Co-Pt-Cu compound CoPtCu₄ (R3̄m)
functional: GGA-PBEsol
mean density of states in a window of roughly ±0.2 eV centred on EF: 1.111 states/eV per atom
spin polarization ratio near the Fermi energy: -58.93 %
largest local spin magnetic moment μ_spin: 1.517 μB

Fe-Co-Pt compound Fe₃Co₂Pt (P4/mmm)
functional: GGA-PBEsol
total magnetic moment per atom: 1.98 μ_B/atom

Zr₂HfGeO₈ (P2/m)
functional: GGA-PBE
cell volume per atom: 12.2 Å³ per atom

FeCo3S8 (R-3)
functional: r²SCAN
theoretical bandgap: 0.00 eV

tin antimonide (Sn₃Sb₄) (I4̄3d), at 20 gigapascals
functional: GGA-PBE
mean density of states in a window of roughly ±0.4 eV centred on EF: 0.509 states/eV per atom

V₂CdP₄O₁₄ (P1̄)
functional: PBE+U
total magnetic moment per atom: 0.19 μ_B/atom

In₃Br₂I (P6̄m2)
functional: GGA-PBEsol
elastic constant C13: 20.58 GPa
elastic constant C33: 35.70 GPa
elastic constant C44: 12.04 GPa
Poisson's ratio (Voigt–Reuss–Hill average): 0.384
polycrystalline P-wave velocity: 2.240 km s⁻¹
aggregate shear-wave velocity VS: 0.972 km s⁻¹

In₃BP₂As₂ (Cm)
functional: r²SCAN
remark: doubtful: it includes the strain energy of another functional's geometry
formation energy per atom: -0.13 eV/atom

niobium tantalum titanium silicide (NbTaTi₆Si₈) (Pmm2)
functional: TPSS
remark: doubtful: it includes the strain energy of another functional's geometry
formation energy per atom: -0.53 eV/atom

ordered AlAs₀.₅Sb₀.₅ (P3m1), (0001)-plane biaxial strain: -2%
functional: r²SCAN
remark: without LO-TO splitting
highest-frequency Γ mode without LO–TO splitting: 384 cm⁻¹

In₆TeSe₂S₃ (Cm), uniaxial [100] strain of -1.2%
functional: PBE+D3(BJ)
lattice constant a: 6.861 Å
lattice parameter b: 12.07 Å
unit-cell parameter c: 8.621 Å
volumetric mass density: 5.169 g cm⁻³
mean NN distance: 2.611 Å
minimum distance from S to its nearest neighbors: 2.558 Å

Sc2GeSiO7 (Cm), +2.4% biaxial strain in the (010) plane
functional: GGA-PBE
maximum first-shell bond length around silicon: 1.672 Å
out-of-plane strain normal to (010): -2.480 %